First-principles data

cubic ordered ZnTe0.75S0.25 in P-43m, -0.8% biaxial strain parallel to (001)
functional: PBE+D3(BJ)
electron effective mass m*: 0.10 m_0

GeSi3O8 in C2, at 16 GPa
functional: PBEsol
lowest optical phonon frequency at Γ (imaginary shown as negative): 85.62 1/cm